According to HSE, PtMo₂O₈ (No. 198) has a computed band gap of 3.26 eV.

According to r2SCANh, Cs₃GdSc₂O₆ (No. 193) has a computed band gap of 3.67 eV.